Computed values

- formation of surface-bound Al(N(CH3)2) and N(CH3)2 fragments from adsorbed Al(N(CH3)2)2 on the (110) face of CoAl terminated by aluminum and cobalt: harmonic transition-state theory on rev-vdW-DF2 (remark: this method missed its lab check on barriers) log10 of the forward rate coefficient in s⁻¹ at 200 °C 7.5, log10 of the forward rate coefficient in s⁻¹ at 300 °C 8.6, log10 of the forward rate coefficient in s⁻¹ at 400 °C 9.3, log10(k_rev/s⁻¹) at 300 °C, per site at unit coverages 8.2
- As2Se3 (space group C2/m, #12), As-site Zr, Wyckoff letter i, multiplicity 4, bonded to 6 Se, mean bond length 2.68 Å: r2SCAN+rVV10 d_min(Zr–Se), q = +1 2.63 angstrom, displacement of Zr from the lattice site in charge state +1 0.10 angstrom, d_min(Zr–Se), q = -1 2.59 angstrom, displacement of Zr from the lattice site in charge state -1 0.13 angstrom
- diamond cubic Si (space group Fd-3m, #227), Re on a lattice site, μi = μi(pure element) for every species: r2SCAN with HSE06 band edges (remark: not checked against measurements) formation energy for EF in the middle of the band gap 2.79 eV, most stable charge state with the Fermi level at midgap -1 e
- alpha-quartz SiO2, Si-site Sn adjacent to a native O interstitial, charge +2, spin 1, about C1 symmetry, nucleus: O with 2 Si at 1.57 to 1.65 Å, 3.43 Å from the atom with the most spin: PBEsol on HSE06 geometries ¹⁷O isotropic hyperfine coupling constant -4.11 MHz, oxygen-17 anisotropic hyperfine constant b, defined by A∥ = a + 2b -2.15 MHz, e²qQ/h for ¹⁷O -4.72 MHz, Voronoi atomic spin population ρ 0.025 electrons
- rutile SnO2 (space group P42/mnm), Ga on Sn's site next to interstitial H, charge 0, atom: Ga with 6 O at 1.89 to 2.24 Å, part of the defect: r2SCAN ΔSCF (remark: such values missed their lab check, which had only other elements) Ga 2p binding energy minus that of gallium substituting for tin in charge state -1 0.55 eV, Ga 2p BE shift due to initial-state effects, relative to the Ga-on-Sn defect at q = -1 0.56 eV, final-state screening term in ΔEB(Ga 2p) relative to Ga_Sn(q = -1) -0.01 eV
- the reaction BO* → B* + O* on Ir(211): RPBE//rev-vdW-DF2 (remark: the barrier may be too low, as DFT didn't follow the whole path) ETS − EIS, with the adsorbed reactant as initial state 1.53 eV
- twofold-coordinated N with a dangling bond (bonded to two Si) near the Si2N2O/Si(001) interface, 4.6 Å into the amorphous Si2N2O from interface 1, total charge 0, reaction: N-H → bare N + H on a nearby anion: DFT (r2SCAN) (remark: one path at one site in one model; only H's modes are counted; not checked against measurements) forward-barrier shift from zero-point motion with hydrogen -0.121 eV, ZPE correction to Ea,fwd with D in place of H -0.086 eV, zero-point shift of the backward barrier, protium -0.149 eV, zero-point energy correction to the reverse barrier for deuterium -0.105 eV, ΔZPE of reaction for H 0.028 eV, zero-point energy contribution to ΔE of reaction, with deuterium 0.020 eV
- hcp Ru (space group P63/mmc, #194), r²SCAN geometry: r2SCAN with spin–orbit coupling ballistic conductance per unit area across the (0001) plane 1.66 ×10¹⁵ S/m², ballistic conductance per unit area across the (10-10) plane 1.41 ×10¹⁵ S/m², ballistic conductance per unit area across the (11-20) plane 1.46 ×10¹⁵ S/m², ballistic conductance per unit area across the (10-11) plane 1.61 ×10¹⁵ S/m²
- SiH4 adsorbed on H-terminated Ge(100)-(2×1) with one H per dimer atom, not dissociated, surface concentration 0.78E14 cm-2: r2SCAN+rVV10 surface deformation energy 0.00 eV, molecular deformation energy on adsorption 0.00 eV, interaction energy of adsorbate and substrate frozen in their adsorbed geometries -0.21 eV, nonlocal vdW term of the adsorption energy -0.14 eV, ZPE change on adsorption 0.03 eV, highest adsorbate harmonic frequency 2238 1/cm
- CH3CH(CH)NC(CH3)O + O → CH3CH(C)NC(CH3)O + OH reaction with all species adsorbed on Co(0001): r2SCAN+rVV10//rev-vdW-DF2 (remark: the same calculation in rev-vdW-DF2 missed its lab check; its magnetic state may differ from rev-vdW-DF2's) activation energy relative to the separately adsorbed reactants 1.40 eV
- Ga-doped wurtzite Al0.67Sc0.33N with Ga on 16.7% of cation sites, film orientation (0001), 0% biaxial strain, Al24Sc16Ga8N48 simulation cell, one quasi-random structure: r2SCAN+rVV10 density ρ 3.844 g/cm³, effective polar phonon frequency perpendicular to c 594 1/cm, effective frequency of polar phonons polarized along c 485 1/cm
- epsilon1-Cu3Ge, in the setting with a < b: LAK (remark: not checked against measurements) total Fermi surface area, summed over both spins 32.2 Å⁻², Fermi velocity averaged over the Fermi surface 9.78 ×10⁵ m/s, electronic density of states at the Fermi energy, N(EF) 0.259 states/(eV atom)
- O2 molecule at an interstitial site in amorphous InGaZnO with an In:Ga:Zn ratio of 2:1:1, at a site beside a void where it rests at charge 0 as a triplet O2 molecule, with O bonded to In at 2.54 Å, In at 2.57 Å, and O bonded to no metal: HISS (remark: a learned potential made the glass; not checked against measurements, and a related check on crystals missed; one site in one model; includes a lasting rearrangement of the glass) effective U parameter (correlation energy) 0.09 eV
- amorphous Ta2O5 with 4.7 OH/nm², reaction O-H* + Mo(PhEt)2 → O-Mo(PhEt)(PhEt·H)* (Mo(PhEt)2 = bis(ethylbenzene)molybdenum), supercell area 1.27 nm², p_gas = 10 Pa: transition-state theory on rev-vdW-DF2//r2SCAN+rVV10 (remark: this method missed its lab check on sticking probabilities; a lower path may exist; crowded by its periodic images; one patch of a glass that a learned potential made; the path runs on past a lower product; the slab has a lower form) log10 of the rate constant of the reverse reaction in s⁻¹ at 250 °C 7.1
- Y-doped polar orthorhombic HfO2 (Pca2₁) with Y on 6.25% of cation sites and charge-compensating vacancies on 1.56% of O sites, (111) layer strained biaxially by +3%, random alloy modelled by a single Hf30Y2O63 SQS, no domain walls, long axis as 1 and polarization direction as 3, fluorite taken as the nonpolar reference: DFT (PBEsol) (remark: not checked against measurements; functionals disagree widely) piezoelectric constant e33 -2.08 C m⁻²
- wurtzite AlN (space group P63mc), interstitial Pd: DFT (r2SCAN) (remark: the spin is unsure; a lower state may be missing) local magnetic moment on the Pd atom in charge state +3, within its PAW sphere 0.34 μB, local magnetic moment on the Pd atom in charge state +2, within its PAW sphere 0.90 μB, local magnetic moment on the Pd atom in charge state +1, within its PAW sphere 0.51 μB
- α-PbO2-type TiO2 with 2 Dy for Ti and 1 O vacancy in 16 formula units, lowest arrangement found, stress-free: HSE06 on r2SCAN+rVV10 geometries (remark: the same calculation in r2SCAN+rVV10 missed its lab check; the rutile cell is partly reconstructed; the rutile cell can't hold a distortion that may lower it; the α-PbO2-type cell is partly reconstructed; these methods wrongly put other TiO2 phases below rutile; the α-PbO2-type cell's phonons weren't tested) ΔE vs. rutile -33.4 meV per formula unit
- first intermediate in the aqueous cleavage of the Zr-O bond of Zr(OH)3-OSi(OH)3 (a cluster model of a silicate of Zr) by F⁻, 3 further explicit waters, etchant at 1 mol/L, a path on which the metal first binds the new group; at this point: with the bond whole and a new group other than water on the metal: ωB97M-V/SMD//B3LYP-D4 WBI of the Zr–O bond to the leaving group 0.66, IAO atomic charge at the Zr centre 1.74 e, net atomic charge of the leaving O from IAO population analysis -1.00 e, bond order (Wiberg) of the new Zr–F linkage 0.60
- reaction CF3CH2OCF2CHF2(g) → CHF2CF2O(g) + CF3CH2(g), parent molecule: 1,1,2,2-tetrafluoroethyl 2,2,2-trifluoroethyl ether: B2GP-PLYP-D3(BJ)//ωB97X-D3(BJ) (remark: not checked against measurements) ΔE_diss(0 K) 3.89 eV
- amorphous In2O3, O atom (bonded to 4 In; to 3 In without the defect; 2.67 Å from the defect) at interstitial H (charge -1; as H on metal; nearest metals In at 2.0 Å, In at 2.0 Å, In at 2.6 Å, In at 2.8 Å and In at 3.4 Å): LAK on r2SCAN geometries (remark: such values missed their lab check; a learned potential made the glass; usually not the lowest form at this charge) ¹⁷O C_Q 1.81 MHz
- conversion of Mo(NH)Cl* and H* to Mo(NH)* and HCl* on the mixed Mo–N termination of β-Mo2N(001): optB88-vdW//rev-vdW-DF2 (remark: the same calculation in rev-vdW-DF2 missed its lab check; the program warned about an electronic state; probably too high; only an estimate, as no saddle converged) activation energy relative to the separately adsorbed reactants 2.99 eV
- Mo (space group Im-3m), Sc on Mo's site at the 1/2⟨111⟩ screw dislocation, Burgers vector 1/2⟨111⟩, line along ⟨111⟩, one defect per 8.1 Å of line: r2SCAN on PBEsol geometries (remark: this method missed its lab check in other metals) defect–dislocation binding energy, positive for attraction 0.23 eV
- N dangling bond (backed by two Si) with S in place of the N near the interface of Si4O5N2 on Si(001), at a depth of 4.5 Å in amorphous Si4O5N2 from interface 2: hybrid DFT (HSE06) (remark: one site in one model; shallow levels aren't counted) defect charge stable across the Si bandgap 0.00 e
- Ni vacancy on Ni/Si-terminated δ-Ni2Si(001), bulk-truncated surface, most stable termination: r2SCAN + transition-state theory with r2SCAN vibrations (remark: this method missed its lab check on pure metals' adatoms; a lower path may exist; a lower form of the defect may exist; this ideal face wouldn't be stable in equilibrium) log10 of the defect diffusivity perpendicular to [010] in cm²/s at 300 °C -14.9, log10 of the mass-transfer surface diffusivity δs·Ds in cm^3/s across [010] at 100 °C, stoichiometric composition -37.8, log10 of the mass-transfer surface diffusivity δs·Ds in cm^3/s across [010] at 300 °C, stoichiometric composition -27.4, log10 of the mass-transfer surface diffusivity δs·Ds in cm^3/s across [010] at 400 °C, stoichiometric composition -24.5